Task: estimate the HSE06 result for SmTlSe2 (space group R-3m) (remark: doubtful: the run may have ended in a false, metastable or unconverged electronic or spin state).
Answer: net magnetic moment μ 1.29 Bohr magnetons per atom

Task: estimate the optPBE-vdW result for the (010) face of gadolinium ruthenium boride (GdRu2B2) (space group Fddd) (thickness t = 4.4 Å).
Answer: net magnetic moment μ 1.41 Bohr magnetons per atom

Q: What does PBEsol give for the (11-20) surface of Co3Cu (space group R-3m) (7.4 Å film)?
A: The net magnetic moment μ is 1.25 Bohr magnetons per atom.

Q: What does HSE06 give for the (100) surface of NbNi8 (space group I4/mmm) (3.7 Å film)?
A: The net magnetic moment μ is 0.60 Bohr magnetons per atom.

Q: What does r²SCAN give for intermetallic Co2Pt (space group C2/m)?
A: The net magnetic moment μ is 1.44 Bohr magnetons per atom.

Task: estimate the PBEsol result for intermetallic Co5Cu2 (space group R-3m).
Answer: net magnetic moment μ 1.13 Bohr magnetons per atom

Q: What does optPBE-vdW give for the (311) face of manganese germanide (Mn3Ge) (space group Pm-3m) (thickness t = 5.4 Å) (remark: doubtful)?
A: The net magnetic moment μ is 0.92 Bohr magnetons per atom.

Q: What does BEEF-vdW give for the (110) face of intermetallic Fe4ZnGa (space group C2/m) (thickness t = 3.5 Å)?
A: The net magnetic moment μ is 1.81 Bohr magnetons per atom.